{"formula": "a-SiO₂ (4.1 OH/nm²)", "case": "reaction O-H* + Ru(chd)(CO)3 → O-Ru(CO)3(chd·H)* (Ru(chd)(CO)3 = tricarbonyl(1,3-cyclohexadiene)ruthenium) at a full inhibitor layer of butylphosphonic acid (bound by BuPO3H2 + OH* → PC4H10O3* + H2O; 3.4 per nm²), A = 1.45 nm², P = 10 Pa", "xc": "transition-state theory on r2SCAN+rVV10", "remark": "not checked against measurements; from a constrained structure, not a true saddle; one patch of a glass that a learned potential made; the final products' energy is unknown; the slab has a lower form; with estimated vibrations", "log10 of the net turnover frequency in s⁻¹ at 150 °C, neglecting competing reactions": -55.6, "log10 of the net turnover frequency in s⁻¹ at 250 °C, neglecting competing reactions": -45.3, "log10 of the net turnover frequency in s⁻¹ at 350 °C, neglecting competing reactions": -38.3}
{"formula": "clean Pt(111)", "case": "reaction [C5H6O2]H* + MoCl5 → [C5H6O2]MoCl4* + HCl at a full inhibitor layer of acetylacetone (enol) (bound by Hacac → C5H7O2* + ½ H2; 2.4 per nm²), A = 1.67 nm², P = 10 Pa", "xc": "transition-state theory on optB88-vdW//r2SCAN+rVV10", "remark": "not checked against measurements; with estimated vibrations", "log10 of the net turnover frequency in s⁻¹ at 250 °C, neglecting competing reactions": -0.5, "log10 of the net turnover frequency in s⁻¹ at 400 °C, neglecting competing reactions": -0.7, "log10 of the net turnover frequency in s⁻¹ at 550 °C, neglecting competing reactions": -0.7}
{"formula": "bare Co(0001)", "case": "reaction MoOCl4 → MoOCl3* + Cl*, 0.84 nm² cell, gas at 10 Pa", "xc": "transition-state theory on optB88-vdW//r2SCAN+rVV10", "remark": "r2SCAN+rVV10 missed its lab check on sticking probabilities; a lower path may exist; its electronic state is in doubt; the adsorbed molecule has a nearly broken bond; the product can fall back, so it assumes a further step that takes 1 s; with estimated vibrations", "log10 of the net turnover frequency in s⁻¹ at 150 °C, neglecting competing reactions": 4.1, "log10 of the net turnover frequency in s⁻¹ at 250 °C, neglecting competing reactions": 3.7, "log10 of the net turnover frequency in s⁻¹ at 350 °C, neglecting competing reactions": 3.1, "log10 of the net turnover frequency in s⁻¹ at 450 °C, neglecting competing reactions": 2.6}
{"formula": "clean Ru(0001)", "case": "reaction HfCp(NMe2)3 → C11H22HfN3* + H* (by C-H scission; HfCp(NMe2)3 = (cyclopentadienyl)tris(dimethylamido)hafnium) at a full inhibitor layer of butanoic acid (bound by nPrCOOH → C4H7O2* + ½ H2; 6.3 per nm²), less one molecule per cell,, A = 1.57 nm², P = 10 Pa", "xc": "transition-state theory on r2SCAN+rVV10", "remark": "not checked against measurements; from a constrained structure, not a true saddle; the final products' energy is unknown; with estimated vibrations", "log10 of the net turnover frequency in s⁻¹ at 150 °C, neglecting competing reactions": -57.3, "log10 of the net turnover frequency in s⁻¹ at 250 °C, neglecting competing reactions": -47.7, "log10 of the net turnover frequency in s⁻¹ at 350 °C, neglecting competing reactions": -41.1}
{"formula": "a-Ta₂O₅ (4.7 OH/nm²)", "case": "reaction Ru(tmm)(CO)3 → Ru(tmm)(CO)2* + CO (Ru(tmm)(CO)3 = tricarbonyl(trimethylenemethane)ruthenium) at a full inhibitor layer of aniline (bound by aniline + OH* → C6H6N* + H2O; 3.9 per nm²), A = 1.27 nm², P = 10 Pa", "xc": "transition-state theory on HSE06-D3(BJ)//r2SCAN+rVV10", "remark": "not checked against measurements; from a constrained structure, not a true saddle; one patch of a glass that a learned potential made; the final products' energy is unknown; the slab has a lower form; with estimated vibrations", "log10 of the net turnover frequency in s⁻¹ at 150 °C, neglecting competing reactions": -44.6, "log10 of the net turnover frequency in s⁻¹ at 250 °C, neglecting competing reactions": -36.3, "log10 of the net turnover frequency in s⁻¹ at 350 °C, neglecting competing reactions": -30.6}
{"formula": "clean Cu(111)", "case": "reaction RuO4 → RuO3* + O* at a full inhibitor layer of benzotriazole (bound by benzotriazole → C6H4N3* + ½ H2; 4.7 per nm²), A = 1.48 nm², P = 10 Pa", "xc": "transition-state theory on r2SCAN+rVV10", "remark": "not checked against measurements; from a constrained structure, not a true saddle; the adsorbed precursor is ionized, so this holds only at about one per cell; the inhibitors move aside, over an unknown barrier; the rate leaves out the wait in a deeper state, so may be far too fast; the top may be a constrained point on the way into the layer; with estimated vibrations", "log10 of the net turnover frequency in s⁻¹ at 150 °C, neglecting competing reactions": -8.2, "log10 of the net turnover frequency in s⁻¹ at 250 °C, neglecting competing reactions": -6.5, "log10 of the net turnover frequency in s⁻¹ at 350 °C, neglecting competing reactions": -5.3}
{"formula": "OH/NH-covered β-Si₃N₄(0001), with 6.0 OH nm⁻² and 6.0 NH nm⁻²", "case": "reaction N-H* + Hf(NMe2)4 → N-Hf(NMe2)3* + HNMe2 (Hf(NMe2)4 = tetrakis(dimethylamido)hafnium) at a full inhibitor layer of (dimethylamino)trimethylsilane (bound by SiMe3(NMe2) + H* → SiC3H9* + C2H7N; 2.0 per nm²), less one molecule per cell,, A = 1.50 nm², P = 10 Pa", "xc": "transition-state theory on optB88-vdW//r2SCAN+rVV10", "remark": "not checked against measurements; an unconfirmed saddle; other bonds change too; the slab has a lower form; with estimated vibrations", "log10 of the net turnover frequency in s⁻¹ at 150 °C, neglecting competing reactions": -3.5, "log10 of the net turnover frequency in s⁻¹ at 250 °C, neglecting competing reactions": -1.5, "log10 of the net turnover frequency in s⁻¹ at 350 °C, neglecting competing reactions": -1.6}
{"formula": "a-TiO₂ (4.1 OH/nm²)", "case": "reaction O-H* + MoCl5 → O-MoCl4* + HCl at a full inhibitor layer of bis(dimethylamino)dimethylsilane (bound by SiMe2(NMe2)2 + H* → SiC4H12N* + C2H7N; 2.0 per nm²), A = 1.46 nm², P = 10 Pa", "xc": "transition-state theory on HSE06-D3(BJ)//r2SCAN+rVV10", "remark": "not checked against measurements; its electronic state is in doubt; one patch of a glass that a learned potential made; the adsorbed precursor is ionized, so this holds only at about one per cell; with estimated vibrations", "log10 of the net turnover frequency in s⁻¹ at 250 °C, neglecting competing reactions": 2.6, "log10 of the net turnover frequency in s⁻¹ at 400 °C, neglecting competing reactions": 2.0, "log10 of the net turnover frequency in s⁻¹ at 550 °C, neglecting competing reactions": 1.6}
{"formula": "clean Mo(110)", "case": "reaction Mo(NtBu)2(NMe2)2 → Mo(NtBu)2(NMe2)* + NMe2* (Mo(NtBu)2(NMe2)2 = bis(tert-butylimido)bis(dimethylamido)molybdenum) at a full inhibitor layer of pyridine (bound by pyridine → C5H4N* + ½ H2; 4.6 per nm²), A = 1.54 nm², P = 10 Pa", "xc": "transition-state theory on rev-vdW-DF2//r2SCAN+rVV10", "remark": "not checked against measurements; from a constrained structure, not a true saddle; the final products' energy is unknown; with estimated vibrations", "log10 of the net turnover frequency in s⁻¹ at 150 °C, neglecting competing reactions": -52.9, "log10 of the net turnover frequency in s⁻¹ at 250 °C, neglecting competing reactions": -44.2, "log10 of the net turnover frequency in s⁻¹ at 350 °C, neglecting competing reactions": -38.3}
{"formula": "clean (100) surface of TiN", "case": "reaction [C2H5O]* + Ru(EtCp)2 → EtCp* + [C2H5O]Ru(EtCp) (Ru(EtCp)2 = bis(ethylcyclopentadienyl)ruthenium) at a full inhibitor layer of ethanol (bound by EtOH → C2H5O* + ½ H2; 6.7 per nm²), A = 1.78 nm², P = 10 Pa", "xc": "transition-state theory on rev-vdW-DF2//r2SCAN+rVV10", "remark": "not checked against measurements; from a constrained structure, not a true saddle; the final products' energy is unknown; with estimated vibrations", "log10 of the net turnover frequency in s⁻¹ at 150 °C, neglecting competing reactions": -100.1, "log10 of the net turnover frequency in s⁻¹ at 250 °C, neglecting competing reactions": -81.2, "log10 of the net turnover frequency in s⁻¹ at 350 °C, neglecting competing reactions": -68.3}
{"formula": "wurtzite CoO(0001) with 5.7 bridging OH per nm² (a model of cobalt's native oxide)", "case": "reaction [C5H7O2]* + Hf(NMe2)4 → NMe2* + [C5H7O2]Hf(NMe2)3* (Hf(NMe2)4 = tetrakis(dimethylamido)hafnium) at a full inhibitor layer of acetylacetone (enol) (bound by Hacac + OH* → C5H7O2* + H2O; 2.8 per nm²), 1.40 nm² cell, gas at 10 Pa", "xc": "transition-state theory on r2SCAN+rVV10", "remark": "not checked against measurements; a higher saddle may lie on the way; a surface atom is drawn up, over an unknown barrier; an unconfirmed saddle; other bonds change too; with estimated vibrations", "log10 of the net turnover frequency in s⁻¹ at 150 °C, neglecting competing reactions": -34.8, "log10 of the net turnover frequency in s⁻¹ at 250 °C, neglecting competing reactions": -29.2, "log10 of the net turnover frequency in s⁻¹ at 350 °C, neglecting competing reactions": -25.4}
{"formula": "bare W(110)", "case": "reaction Mo(NMe2)4 → C8H23MoN4* + H* (by C-H scission; Mo(NMe2)4 = tetrakis(dimethylamido)molybdenum) at a full inhibitor layer of acetic acid (bound by AcOH → C2H3O2* + ½ H2; 7.4 per nm²), 1.48 nm² cell, gas at 10 Pa", "xc": "transition-state theory on r2SCAN+rVV10", "remark": "not checked against measurements; from a constrained structure, not a true saddle; the final products' energy is unknown; the inhibitors move aside, over an unknown barrier; with estimated vibrations", "log10 of the net turnover frequency in s⁻¹ at 150 °C, neglecting competing reactions": -54.8, "log10 of the net turnover frequency in s⁻¹ at 250 °C, neglecting competing reactions": -45.5, "log10 of the net turnover frequency in s⁻¹ at 350 °C, neglecting competing reactions": -39.2}
{"formula": "amorphous Al2O3 with 7.2 OH per nm²", "case": "reaction AlMe3 → AlMe2* + Me* (AlMe3 = trimethylaluminium) at a full inhibitor layer of acetic acid (bound by AcOH + OH* → C2H3O2* + H2O; 5.4 per nm²), less one molecule per cell,, 1.11 nm² cell, gas at 10 Pa", "xc": "transition-state theory on HSE06-D3(BJ)//r2SCAN+rVV10", "remark": "not checked against measurements; from a constrained structure, not a true saddle; one patch of a glass that a learned potential made; other bonds change too; the product can fall back, so it assumes a further step that takes 1 s; the reference layer relaxed to a lower form; the slab has a lower form; with estimated vibrations", "log10 of the net turnover frequency in s⁻¹ at 150 °C, neglecting competing reactions": -20.9, "log10 of the net turnover frequency in s⁻¹ at 250 °C, neglecting competing reactions": -18.0, "log10 of the net turnover frequency in s⁻¹ at 350 °C, neglecting competing reactions": -17.6}
{"formula": "Si(100)-(2×1) with two Cl per dimer, one on each dimer atom", "case": "reaction aniline → NHPh* + H* (by N-H scission, opening one of the surface's Si-Si bonds), A = 1.18 nm², P = 10 Pa", "xc": "transition-state theory on rev-vdW-DF2//r2SCAN+rVV10", "remark": "this method missed its lab check on sticking probabilities; the product can fall back, so it assumes a further step that takes 1 s; with estimated vibrations", "log10 of the net turnover frequency in s⁻¹ at 150 °C, neglecting competing reactions": -16.5, "log10 of the net turnover frequency in s⁻¹ at 250 °C, neglecting competing reactions": -16.0, "log10 of the net turnover frequency in s⁻¹ at 350 °C, neglecting competing reactions": -15.7, "log10 of the net turnover frequency in s⁻¹ at 450 °C, neglecting competing reactions": -15.5}
{"formula": "hydroxylated monoclinic ZrO₂(-111) facet bearing 4.5 bridging OH groups per square nanometer", "case": "reaction Ru(tmm)(CO)3 → Ru(tmm)(CO)2* + CO (Ru(tmm)(CO)3 = tricarbonyl(trimethylenemethane)ruthenium) at a full inhibitor layer of 3-hexyne (bound by hexyne + H* → C6H11*; 3.0 per nm²), less one molecule per cell,, A = 1.33 nm², P = 10 Pa", "xc": "transition-state theory on rev-vdW-DF2//r2SCAN+rVV10", "remark": "not checked against measurements; an unconfirmed saddle; the reference layer relaxed to a lower form; the separated products may be too high; with estimated vibrations", "log10 of the net turnover frequency in s⁻¹ at 150 °C, neglecting competing reactions": -21.3, "log10 of the net turnover frequency in s⁻¹ at 250 °C, neglecting competing reactions": -17.4, "log10 of the net turnover frequency in s⁻¹ at 350 °C, neglecting competing reactions": -14.7}
{"formula": "a-HfO₂ (6.7 OH/nm²)", "case": "reaction O-H* + HfCp(OMe)3 → O-Hf(OMe)3* + CpH (HfCp(OMe)3 = (cyclopentadienyl)trimethoxohafnium) at a full inhibitor layer of bis(dimethylamino)dimethylsilane (bound by SiMe2(NMe2)2 + H* → SiC4H12N* + C2H7N; 1.7 per nm²), A = 1.19 nm², P = 10 Pa", "xc": "transition-state theory on ωB97M-V//r2SCAN+rVV10", "remark": "not checked against measurements; one patch of a glass that a learned potential made; with estimated vibrations", "log10 of the net turnover frequency in s⁻¹ at 150 °C, neglecting competing reactions": -8.5, "log10 of the net turnover frequency in s⁻¹ at 250 °C, neglecting competing reactions": -8.4, "log10 of the net turnover frequency in s⁻¹ at 350 °C, neglecting competing reactions": -8.3}
{"formula": "Cu2O(100) with 5.6 bridging OH per nm² (a model of copper's native oxide)", "case": "reaction C4H10O3P* + H2 → BuPO3H2 + H* at a full inhibitor layer of butylphosphonic acid (bound by BuPO3H2 + OH* → PC4H10O3* + H2O; 5.6 per nm²), 1.43 nm² cell, gas at 10 Pa", "xc": "transition-state theory on rev-vdW-DF2//r2SCAN+rVV10", "remark": "r2SCAN+rVV10 missed its lab check on layers' densities and losses; a higher saddle may lie on the way; a lower path may exist", "log10 of the net turnover frequency in s⁻¹ at 150 °C, neglecting competing reactions": -14.8, "log10 of the net turnover frequency in s⁻¹ at 250 °C, neglecting competing reactions": -11.4, "log10 of the net turnover frequency in s⁻¹ at 350 °C, neglecting competing reactions": -9.1, "log10 of the net turnover frequency in s⁻¹ at 450 °C, neglecting competing reactions": -7.4}